Computed values

YFeGa in P4/nmm
functional: r2SCAN
mean density of states in a window of roughly ±0.2 eV centred on E_F: 0.569 states/eV per atom

Ti3Fe4Ga in P4/mmm, +3% biaxial strain in the (001) plane
functional: AM05
remark: doubtful
mean density of states in a window of roughly ±0.2 eV centred on E_F: 0.803 states/eV per atom

tetragonal Pt4S in P-42_1c, #114
functional: r2SCAN
remark: doubtful: the average over energy may be far from the value at the Fermi level itself, and can even change the other way
mean density of states in a window of roughly ±0.2 eV centred on E_F: 0.475 states/eV per atom

tetragonal PuSe2 in P4/nmm, #129
functional: r2SCAN
mean density of states in a window of roughly ±0.2 eV centred on E_F: 0.649 states/eV per atom
degree of spin polarisation around E_F: 77.18 %
largest single-site spin moment (m_max): 5.018 μ_B

tetragonal PbPd7P2 in I4/mmm, #139, under biaxial strain of +2.4% in the (001) plane
functional: rSCAN
remark: doubtful
mean density of states in a window of roughly ±0.2 eV centred on E_F: 0.486 states/eV per atom

tetragonal Nb2N in I4_1/amd, #141
functional: r2SCAN
mean density of states in a window of roughly ±0.2 eV centred on E_F: 0.450 states/eV per atom

tetragonal Au2Nb3 in I4/mmm, #139, +1.5% [001] uniaxial strain
functional: LAK
mean density of states in a window of roughly ±0.2 eV centred on E_F: 0.663 states/eV per atom

orthorhombic ordered PbHg0.5Zn0.5Se2 in Pmmm, #47
functional: LDA
mean density of states in a window of roughly ±0.2 eV centred on E_F: 0.332 states/eV per atom

monoclinic BiInHg2Sr in C2/m, #12, (010) in-plane biaxial strain of +2%, no out-of-plane cell relaxation
functional: vdW-DF
remark: doubtful
mean density of states in a window of roughly ±0.2 eV centred on E_F: 0.242 states/eV per atom

Au2Pb3 in P63/mmc
functional: LDA
mean density of states in a window of roughly ±0.2 eV centred on E_F: 0.495 states/eV per atom

trigonal GaNi4Zr2Sb in P-3m1, #164, +2% [1-100] uniaxial strain
functional: TASK
mean density of states in a window of roughly ±0.2 eV centred on E_F: 0.486 states/eV per atom

Bi2Te3-type In2Te3 in R-3m, +0.75% uniaxial strain along [11-20]
functional: r²SCAN+D3(BJ)
mean density of states in a window of roughly ±0.2 eV centred on E_F: 0.223 states/eV per atom
E(ε) − E(0): 0.317 meV atom⁻¹
σ_uniaxial (tensile > 0): 0.446 GPa

IrAg2CuAl4 in P3m1, +1% biaxial strain in the (0001) plane
functional: PBEsol
mean density of states in a window of roughly ±0.2 eV centred on E_F: 0.233 states/eV per atom
E(ε) − E(0): 2.191 meV atom⁻¹
mean biaxial stress (tension positive): 2.528 GPa

SrVB4 in P6/mmm, on the lattice of SrTiB4
functional: TPSS
mean density of states in a window of roughly ±0.2 eV centred on E_F: 0.403 states/eV per atom

YFe2C6 in P-31m
functional: optB88-vdW+U+SOC
remark: doubtful: the cell's symmetry or starting geometry may have kept it from a lower structure
mean density of states in a window of roughly ±0.2 eV centred on E_F: 0.434 states/eV per atom

Sc3Pd2Al3Ga in P-6
functional: vdW-DF-C09
mean density of states in a window of roughly ±0.2 eV centred on E_F: 0.578 states/eV per atom

EuGe2-type BaSi2, -2% [1-100] uniaxial strain
functional: r2SCAN
mean density of states in a window of roughly ±0.2 eV centred on E_F: 0.277 states/eV per atom
Fermi-surface average of v_F: 5.784 10⁵ m/s
E(ε) − E(0): 2.900 meV atom⁻¹
σ_uniaxial (tensile > 0): -1.892 GPa

trigonal Nb5Zr4 in P-3m1, #164, cell parameters taken from Ta4Nb5
functional: HSE06
mean density of states in a window of roughly ±0.2 eV centred on E_F: 1.210 states/eV per atom

hexagonal SnIn2Au6Sb in P-6m2, #187
functional: SCAN
mean density of states in a window of roughly ±0.2 eV centred on E_F: 0.452 states/eV per atom

cubic IrFe4Ti in F-43m, #216, up-up-down-down spin configuration
functional: r²SCAN+SOC
mean density of states in a window of roughly ±0.2 eV centred on E_F: 1.075 states/eV per atom
largest single-site spin moment (m_max): 2.083 μ_B
maximum on-site orbital magnetic moment (absolute value): 0.059 μ_B

tetragonal NiBa2P2 in I4/mmm, #139
functional: r²SCAN+rVV10
mean density of states in a window of roughly ±0.2 eV centred on E_F: 0.249 states/eV per atom
degree of spin polarisation around E_F: -67.08 %
largest single-site spin moment (m_max): 1.010 μ_B

tetragonal GaCo7 in I4/mmm, #139
functional: BLYP
mean density of states in a window of roughly ±0.2 eV centred on E_F: 1.282 states/eV per atom
degree of spin polarisation around E_F: -77.46 %
largest single-site spin moment (m_max): 1.502 μ_B

tetragonal Al2Ta5W in P-4m2, #115
functional: r2SCAN
mean density of states in a window of roughly ±0.2 eV centred on E_F: 1.253 states/eV per atom

cubic Co4IrTa in F-43m, #216, under biaxial strain of +0.75% in the (001) plane
functional: PBEsol
mean density of states in a window of roughly ±0.2 eV centred on E_F: 1.633 states/eV per atom
degree of spin polarisation around E_F: -58.52 %
largest single-site spin moment (m_max): 1.284 μ_B
magnetocrystalline anisotropy K per atom (K > 0 for an easy axis): 0.024 meV atom⁻¹
magneto-crystalline anisotropy energy (MAE) per volume (positive values favour an easy axis): 0.321 MJ/m³
orbital magnetic moment μ_L of the most magnetic species: 0.054 μ_B

tetragonal AlCuAg2Se4 in I-4, #82, +1.2% [001] uniaxial strain
functional: r2SCAN
mean density of states in a window of roughly ±0.2 eV centred on E_F: 0.762 states/eV per atom
E(ε) − E(0): 0.178 meV atom⁻¹
σ_uniaxial (tensile > 0): 0.265 GPa

orthorhombic NiPtCoFe in Pmmm, #47
functional: PBEsol
mean density of states in a window of roughly ±0.2 eV centred on E_F: 0.759 states/eV per atom
Fermi-surface average of v_F: 3.585 10⁵ m/s
degree of spin polarisation around E_F: -38.68 %
largest single-site spin moment (m_max): 2.847 μ_B

orthorhombic Ir2FeV in Pmmm, #47
functional: TM
mean density of states in a window of roughly ±0.2 eV centred on E_F: 0.950 states/eV per atom
Fermi-surface average of v_F: 3.559 10⁵ m/s
degree of spin polarisation around E_F: -13.93 %
largest single-site spin moment (m_max): 2.597 μ_B

hexagonal VTe2 in P6_3mc, #186, at 0.5 GPa
functional: rev-vdW-DF2+SOC
mean density of states in a window of roughly ±0.2 eV centred on E_F: 0.673 states/eV per atom
maximum on-site orbital magnetic moment (absolute value): 0.014 μ_B

tetragonal Ga4CuIr3La2 in P-4m2, #115, under biaxial strain of +2% in the (110) plane
functional: optPBE-vdW
mean density of states in a window of roughly ±0.2 eV centred on E_F: 0.702 states/eV per atom

PtInPb in P4/nmm
functional: HSE12+SOC
mean density of states in a window of roughly ±0.2 eV centred on E_F: 0.324 states/eV per atom

tetragonal Cu3Au in I4/mmm, #139, under uniaxial strain of +4.5% in the [001] direction, other dimensions fixed
functional: HLE17
mean density of states in a window of roughly ±0.2 eV centred on E_F: 0.257 states/eV per atom
Fermi-surface average of v_F: 12.20 10⁵ m/s

orthorhombic Al3Au3Zr2Sc in Amm2, #38, under biaxial strain of +1% in the (001) plane
functional: r2SCAN
mean density of states in a window of roughly ±0.2 eV centred on E_F: 0.391 states/eV per atom
E(ε) − E(0): 2.549 meV atom⁻¹
mean biaxial stress (tension positive): 2.103 GPa